Calculated properties

aqueous SiH2F-H + OH⁻ reaction (Si-H bond broken), associative pathway, 3 additional explicit waters, etchant concentration 1 mol/L by PBE0-D3(BJ)/SMD//B3LYP-D4 (remark: this method missed its lab check) => Gibbs energy barrier at 25 °C (largest rise from the reactants or any minimum reached first) 48.5 kJ/mol, log10 of the Eyring rate per bond in s⁻¹ (25 °C, 1 mol/L of etchant) 4.3
Si–N bond cleavage by F⁻ in the silicon nitride cluster model Si(NH2)3-NH2 in aqueous solution, associative pathway, 3 additional explicit waters, etchant concentration 1 mol/L by ωB97M-V/SMD//B3LYP-D4 (remark: this method missed its lab check; ωB97M-V's Si-N barriers are far below those from measured etch rates) => Gibbs energy barrier at 25 °C (largest rise from the reactants or any minimum reached first) 74.1 kJ/mol, log10 of the Eyring rate per bond in s⁻¹ (25 °C, 1 mol/L of etchant) -0.2, log10 of the second-order Eyring rate constant per bond in L mol⁻¹ s⁻¹ (25 °C, dilute limit) -0.2
HF-mediated Si–N bond breaking with H3O⁺ participation in the Si(NHSiH3)(NH2)2-NH2 cluster model of SiN_x in aqueous media, extra explicit H2O: 3, etchant: 1 mol/L, preassociated, mechanism: associative, path: alternative to lowest found by PBE0-D3(BJ)/SMD//B3LYP-D4 (remark: this method missed its lab check; ωB97M-V's Si-N barriers are far below those from measured etch rates) => Gibbs energy barrier at 25 °C (largest rise from the reactants or any minimum reached first) 35.6 kJ/mol
the aqueous oxidation of the Ge-Si bond of Ge(SiH3)(OH)2-SiH3 (a cluster model of SiGe) by peracetic acid with HF, 3 further explicit waters, etchant at 1 mol/L, its parts already together, multistep oxidation by ωB97M-V/C-PCM//B3LYP-D4 (remark: this method missed its lab check; ωB97M-V's barriers for Ge and SiGe are far above those from measured etch rates) => Gibbs energy barrier at 25 °C (largest rise from the reactants or any minimum reached first) 84.8 kJ/mol, log10 of the Eyring rate per bond in s⁻¹ (25 °C, 1 mol/L of preassociated etchant) -2.1
aqueous cleavage of the Si-Si bond of SiF-Si under the dimer of a nine-atom cage cut from Si(100) and capped with H (a cluster model of silicon) by water, 3 additional explicit water molecules, pure water, direct pathway without an adduct by PBE0-D3(BJ)/SMD//B3LYP-D4 (remark: this method missed its lab check; a structure keeps a stray imaginary mode; the vibrations don't confirm a saddle; a lower path may exist) => Gibbs energy barrier at 25 °C (largest rise from the reactants or any minimum reached first) 98.4 kJ/mol, log10 of the Eyring rate per bond in s⁻¹ (25 °C, in pure water) -4.4
the aqueous cleavage of the Si-O bond of Si(NHSiH3)2(OH)-OSiH3 (a cluster model of silicon oxynitride) by HF, 3 further explicit waters, etchant at 1 mol/L, an alternative to the lowest path found, associative path by LC-ωPBE-D3(BJ)/SMD//B3LYP-D4 (remark: this method missed its lab check) => Gibbs energy barrier at 25 °C (largest rise from the reactants or any minimum reached first) 55.6 kJ/mol
aqueous cleavage of the Si-H bond of SiH(SiH3)2-H (a cluster model of silicon) by F⁻ with NH4⁺, with 3 extra water molecules treated explicitly, 1 mol L⁻¹ preassembled etchant, via an associative pathway by DLPNO-CCSD(T)/CBS//B3LYP-D4 plus ωB97M-V/SMD solvation (remark: this method missed its lab check) => Gibbs energy barrier at 25 °C (largest rise from the reactants or any minimum reached first) 108.0 kJ/mol, log10 of the Eyring rate per bond in s⁻¹ (25 °C, 1 mol/L of preassociated etchant) -6.1
the aqueous oxidation of the Ge-H bond of Ge(OH)3-H by peracetic acid, 3 further explicit waters, etchant at 1 mol/L, multistep oxidation by ωB97M-V/C-PCM//B3LYP-D4 (remark: this method missed its lab check; B3LYP-D4 and ωB97M-V disagree, so the saddle may be misplaced; probably too high, as this functional overestimates saddles with a long O-O bond; ωB97M-V's barriers for Ge and SiGe are far above those from measured etch rates) => Gibbs energy barrier at 25 °C (largest rise from the reactants or any minimum reached first) 137.6 kJ/mol, log10 of the Eyring rate per bond in s⁻¹ (25 °C, 1 mol/L of etchant) -11.3
NH3 attack on a Ga(OH)2(H2O)-NHGa(OH)2(H2O) cluster representing GaN with Ga–N bond rupture in aqueous medium, 3 added explicit waters, c(etchant) = 1 mol/L, via initial addition of the new group to the metal by ωB97M-V/SMD//B3LYP-D4 (remark: this method missed its lab check; the metal has fewer neighbors than in many solids, so may react far more easily than its film; the metal may hold too few waters; ωB97M-V's barriers on metals are below measured ones; forms with a further bridge, which can be much lower, were left out) => Gibbs energy barrier at 25 °C (largest rise from the reactants or any minimum reached first) 57.0 kJ/mol, log10 of the Eyring rate per bond in s⁻¹ (25 °C, 1 mol/L of etchant) 2.8
oxidative attack of H2O2 on the Ge–Si bond of the Ge(SiH3)3–SiH3 cluster model of SiGe in water, one-step oxidation, [etchant] = 1 M, 3 extra explicit H2O by ωB97M-V/C-PCM//B3LYP-D4 (remark: this method missed its lab check; ωB97M-V's barriers for Ge and SiGe are far above those from measured etch rates) => Gibbs energy barrier at 25 °C (largest rise from the reactants or any minimum reached first) 136.7 kJ/mol, log10 of the Eyring rate per bond in s⁻¹ (25 °C, 1 mol/L of etchant) -11.2
aqueous cleavage of the Si-Si bond of SiH3-SiH3 (a cluster model of silicon) by F⁻ with NH4⁺, with 3 extra water molecules treated explicitly, 1 mol L⁻¹ preassembled etchant, via an associative pathway by ωB97M-V/SMD//B3LYP-D4 (remark: this method missed its lab check; rough, as its top isn't a saddle) => Gibbs energy barrier at 25 °C (largest rise from the reactants or any minimum reached first) 89.8 kJ/mol, log10 of the Eyring rate per bond in s⁻¹ (25 °C, 1 mol/L of preassociated etchant) -2.9
aqueous cleavage of the Si-N bond of Si(NH2)2F-NHSiH3 (a cluster model of silicon nitride) by H2O2 (keeping its O-O bond), associative pathway, 3 additional explicit waters, etchant concentration 1 mol/L by ωB97M-V/SMD//B3LYP-D4 (remark: this method missed its lab check; probably overstates the barrier, as another protonated group would leave first; ωB97M-V's Si-N barriers are far below those from measured etch rates) => Gibbs energy barrier at 25 °C (largest rise from the reactants or any minimum reached first) 52.7 kJ/mol, log10 of the Eyring rate per bond in s⁻¹ (25 °C, 1 mol/L of etchant) 3.6